gas-phase reaction Al(CH3CH(CH2)CH3)2(dmap) → Al(dmap) + CH3CH(CH3)CH2CH2CH(CH3)CH3, dmap: 1-dimethylamino-2-propoxide
functional: rev-vdW-DF2//PBE0-D3(BJ)
remark: not checked against measurements
reaction enthalpy at 298 K: 122.6 kJ/mol